* monoclinic ZrO2 (space group P21/c), Nb on Zr's site next to a vacancy of O, charge -2, spin 1/2, on the O site with 4 Zr at a mean 2.21 Å, about C1 symmetry, nucleus: Zr with 7 O at 2.05 to 2.28 Å, 3.47 Å from the atom with the most spin: HSE (remark: hardly checked against measurements for such a metal; the isotropic part is numerically unsure by about 3 MHz; the isotropic part lacks core polarization) isotropic ⁹¹Zr hyperfine coupling a -8.67 MHz